[r²SCAN+rVV10] Au3AgIn [P3m1] (remark: doubtful): electronic DOS in a window of about ±0.4 eV centered on the Fermi energy = 0.365 states/eV per atom